Computed values

r²SCAN+U+rVV10 gives Br₄Cl₂CoCs₂ in Immm, No. 71 a cesium 5p occupation number per atom of 6.0, a cesium 5p band centre (filled states only, Fermi level at zero) of -6.41 eV, a cobalt 3d occupation number per atom of 7.2, a cobalt 3d band centre (filled states only, Fermi level at zero) of -3.67 eV, a bromine 4p occupation number per atom of 5.4 and a bromine 4p band centre (filled states only, Fermi level at zero) of -1.50 eV.
r²SCAN gives Co₃MnPt₁₂ in P4/mmm, No. 123 a manganese 3d occupation number per atom of 5.5, a manganese 3d band centre (filled states only, Fermi level at zero) of -2.89 eV, a cobalt 3d occupation number per atom of 7.5, a cobalt 3d band centre (filled states only, Fermi level at zero) of -2.79 eV, a platinum 5d occupation number per atom of 9.0 and a platinum 5d band centre (filled states only, Fermi level at zero) of -3.58 eV.
r²SCAN+rVV10 predicts that Ba₂Bi₂SSr₂ in I4/mmm, No. 139 has a barium 5p occupation number per atom of 6.0, an occupied Ba 5p band centre relative to the VBM of -13.96 eV, a bismuth 6s occupation number per atom of 1.8, an occupied Bi 6s band centre relative to the VBM of -9.51 eV, a bismuth 6p occupation number per atom of 4.9 and an occupied Bi 6p band centre relative to the VBM of -0.97 eV.
r²SCAN+rVV10 predicts that BrCeGa in P-3m1, No. 164 has a cerium 5d occupation number per atom of 1.9, an occupied Ce 5d band centre relative to the VBM of -2.71 eV, a cerium 4f occupation number per atom of 1.2, an occupied Ce 4f band centre relative to the VBM of -0.27 eV, a gallium 4s occupation number per atom of 1.0 and an occupied Ga 4s band centre relative to the VBM of -6.42 eV.
r²SCAN+rVV10 gives F₂O₆P₂Pa in P-3m1, No. 164 a protactinium 6d occupation number per atom of 1.3, an occupied Pa 6d band centre relative to the VBM of -7.22 eV, a protactinium 5f occupation number per atom of 1.7, an occupied Pa 5f band centre relative to the VBM of -2.27 eV, a phosphorus 3p occupation number per atom of 1.0 and an occupied P 3p band centre relative to the VBM of -8.62 eV.
r²SCAN gives MgPd2Al in Fm-3m a palladium 4d occupation number per atom of 9.5, a palladium 4d band centre (filled states only, Fermi level at zero) of -3.65 eV, an aluminum 3p occupation number per atom of 2.5 and an aluminum 3p band centre (filled states only, Fermi level at zero) of -3.50 eV.
r²SCAN gives CaIn₂La₂ in P4/mbm, No. 127 an indium 5p occupation number per atom of 2.5 and an indium 5p band centre (filled states only, Fermi level at zero) of -1.01 eV.
r²SCAN+rVV10 gives CdSTe₄Zn₄ in Imm2, No. 44 a cadmium 4d occupation number per atom of 10, an occupied Cd 4d band centre relative to the VBM of -8.52 eV, a zinc 3d occupation number per atom of 10, an occupied Zn 3d band centre relative to the VBM of -6.88 eV, a tellurium 5s occupation number per atom of 1.9 and an occupied Te 5s band centre relative to the VBM of -11.15 eV.
r²SCAN predicts that YAu2Zn6 in P4/mmm has an yttrium 4d occupation number per atom of 2.2, an yttrium 4d band centre (filled states only, Fermi level at zero) of -2.75 eV, a gold 5d occupation number per atom of 9.7, a gold 5d band centre (filled states only, Fermi level at zero) of -5.17 eV, a zinc 3d occupation number per atom of 10 and a zinc 3d band centre (filled states only, Fermi level at zero) of -7.76 eV.
r²SCAN gives Ga₂NbRh in P4/mmm, No. 123 a niobium 4d occupation number per atom of 4.3, a niobium 4d band centre (filled states only, Fermi level at zero) of -2.42 eV, a rhodium 4d occupation number per atom of 8.4, a rhodium 4d band centre (filled states only, Fermi level at zero) of -3.04 eV, a gallium 4s occupation number per atom of 1.0 and a gallium 4s band centre (filled states only, Fermi level at zero) of -7.73 eV.
r²SCAN+rVV10 gives Ag₂AuRbSe₂ in Pnnm, No. 58 a selenium 4p occupation number per atom of 4.9 and an occupied Se 4p band centre relative to the VBM of -2.94 eV.
r²SCAN gives F₆HgRb₂Zn in Fm-3m, No. 225 a rubidium 4p occupation number per atom of 6.0, an occupied Rb 4p band centre relative to the VBM of -8.46 eV, a mercury 5d occupation number per atom of 9.9, an occupied Hg 5d band centre relative to the VBM of -4.37 eV, a zinc 3d occupation number per atom of 9.9 and an occupied Zn 3d band centre relative to the VBM of -3.45 eV.
r²SCAN gives Nb4AgAu5 in P4/mmm a niobium 4d occupation number per atom of 4.3, a niobium 4d band centre (filled states only, Fermi level at zero) of -2.31 eV, a silver 4d occupation number per atom of 9.9, a silver 4d band centre (filled states only, Fermi level at zero) of -4.61 eV, a gold 5d occupation number per atom of 9.6 and a gold 5d band centre (filled states only, Fermi level at zero) of -5.24 eV.
r²SCAN predicts that Cs₂O₄SnTi in Pmmn, No. 59 has a cesium 5p occupation number per atom of 5.9, an occupied Cs 5p band centre relative to the VBM of -7.66 eV, a titanium 3d occupation number per atom of 2.2, an occupied Ti 3d band centre relative to the VBM of -2.76 eV, a tin 5s occupation number per atom of 1.5 and an occupied Sn 5s band centre relative to the VBM of -4.02 eV.
r²SCAN gives AgB₂O₆Zr in C2/c, No. 15 a silver 4d occupation number per atom of 9.5, an occupied Ag 4d band centre relative to the VBM of -2.67 eV, a zirconium 4d occupation number per atom of 1.7, an occupied Zr 4d band centre relative to the VBM of -4.44 eV, a boron 2p occupation number per atom of 1.0 and an occupied B 2p band centre relative to the VBM of -5.08 eV.
r²SCAN+U+rVV10 predicts that Rb3MnIn3Br8 in R-3m has a rubidium 4p occupation number per atom of 6.0, an occupied Rb 4p band centre relative to the VBM of -10.24 eV, a manganese 3d occupation number per atom of 5.2, an occupied Mn 3d band centre relative to the VBM of -3.65 eV, an indium 5s occupation number per atom of 1.9 and an occupied In 5s band centre relative to the VBM of -2.24 eV.
r²SCAN+rVV10 gives LaPtSb in P6₃/mmc, No. 194 a lanthanum 5d occupation number per atom of 2.0, a lanthanum 5d band centre (filled states only, Fermi level at zero) of -3.08 eV, a lanthanum 4f occupation number per atom of 0.2, a lanthanum 4f band centre (filled states only, Fermi level at zero) of -2.13 eV, a platinum 5d occupation number per atom of 9.1 and a platinum 5d band centre (filled states only, Fermi level at zero) of -3.55 eV.
r²SCAN gives BaCoGe₂Rh in I-4m2, No. 119 a germanium 4s occupation number per atom of 1.6, a germanium 4s band centre (filled states only, Fermi level at zero) of -8.90 eV, a germanium 4p occupation number per atom of 3.1 and a germanium 4p band centre (filled states only, Fermi level at zero) of -3.07 eV.
r²SCAN+rVV10 gives Cs2LuScS4 in P-3m1 a sulfur 3p occupation number per atom of 5.0 and an occupied S 3p band centre relative to the VBM of -1.68 eV.
r²SCAN predicts that CuScSe₂ in P2₁/c, No. 14 has a copper 3d occupation number per atom of 9.7, an occupied Cu 3d band centre relative to the VBM of -2.31 eV, a scandium 3d occupation number per atom of 1.7, a selenium 4p occupation number per atom of 4.8 and an occupied Se 4p band centre relative to the VBM of -3.45 eV.
r²SCAN predicts that AlMo₃V₂ in C2/m, No. 12 has a vanadium 3d occupation number per atom of 3.9, a vanadium 3d band centre (filled states only, Fermi level at zero) of -1.52 eV, a molybdenum 4d occupation number per atom of 5.3, a molybdenum 4d band centre (filled states only, Fermi level at zero) of -2.40 eV, an aluminum 3p occupation number per atom of 2.4 and an aluminum 3p band centre (filled states only, Fermi level at zero) of -3.02 eV.
r²SCAN+rVV10 gives XeF2 in I4/mmm a xenon 5p occupation number per atom of 4.6, an occupied Xe 5p band centre relative to the VBM of -2.58 eV, a fluorine 2p occupation number per atom of 5.5 and an occupied F 2p band centre relative to the VBM of -2.68 eV.
r²SCAN gives CS₂SeY₄ in P2/m, No. 10 an yttrium 4d occupation number per atom of 2.0, a carbon 2p occupation number per atom of 3.4, a carbon 2p band centre (filled states only, Fermi level at zero) of -2.28 eV, a selenium 4p occupation number per atom of 4.6, a selenium 4p band centre (filled states only, Fermi level at zero) of -4.98 eV and a sulfur 3p occupation number per atom of 4.7.
r²SCAN gives LaMg3Ga2 in C2/m a lanthanum 5d occupation number per atom of 2.3, a lanthanum 5d band centre (filled states only, Fermi level at zero) of -1.73 eV, a lanthanum 4f occupation number per atom of 0.1, a lanthanum 4f band centre (filled states only, Fermi level at zero) of -1.15 eV, a gallium 4s occupation number per atom of 1.4 and a gallium 4s band centre (filled states only, Fermi level at zero) of -6.33 eV.
r²SCAN gives CoV₅ in Cmmm, No. 65 a vanadium 3d occupation number per atom of 4.0, a vanadium 3d band centre (filled states only, Fermi level at zero) of -1.57 eV, a cobalt 3d occupation number per atom of 7.8 and a cobalt 3d band centre (filled states only, Fermi level at zero) of -2.57 eV.
r²SCAN gives BaNiNpS₃ in Cmcm, No. 63 a barium 5p occupation number per atom of 6.0, an occupied Ba 5p band centre relative to the VBM of -13.61 eV, a nickel 3d occupation number per atom of 8.9, an occupied Ni 3d band centre relative to the VBM of -1.29 eV, a neptunium 6d occupation number per atom of 2.5 and a neptunium 5f occupation number per atom of 4.1.
r²SCAN+U predicts that AlCoGaO₄ in P4₁22, No. 91 has a cobalt 3d occupation number per atom of 7.2, an occupied Co 3d band centre relative to the VBM of -2.39 eV, a gallium 4s occupation number per atom of 0.5, an occupied Ga 4s band centre relative to the VBM of -6.86 eV, a gallium 4p occupation number per atom of 0.7 and an occupied Ga 4p band centre relative to the VBM of -4.97 eV.
r²SCAN gives CuTi4S8 in R-3m a copper 3d occupation number per atom of 9.7, a copper 3d band centre (filled states only, Fermi level at zero) of -2.00 eV, a titanium 3d occupation number per atom of 2.6, a sulfur 3p occupation number per atom of 4.6 and a sulfur 3p band centre (filled states only, Fermi level at zero) of -3.67 eV.
r²SCAN predicts that Al₃InPt₄Sr₂ in P-4m2, No. 115 has an aluminum 3p occupation number per atom of 2.2 and an aluminum 3p band centre (filled states only, Fermi level at zero) of -3.30 eV.
r²SCAN gives BaCa₂Sr₄ in C2/m, No. 12 a barium 5p occupation number per atom of 6.0 and a barium 5p band centre (filled states only, Fermi level at zero) of -14.62 eV.
r²SCAN predicts that Ga₂MgRu₄Sc in P4/mmm, No. 123 has a gallium 4p occupation number per atom of 2.3 and a gallium 4p band centre (filled states only, Fermi level at zero) of -3.16 eV.
r²SCAN predicts that As₂CuLu in P4/nmm, No. 129 has a lutetium 5d occupation number per atom of 2.3, a lutetium 4f occupation number per atom of 14, a lutetium 4f band centre (filled states only, Fermi level at zero) of -5.06 eV, a copper 3d occupation number per atom of 9.7, a copper 3d band centre (filled states only, Fermi level at zero) of -3.07 eV and an arsenic 4s occupation number per atom of 1.6.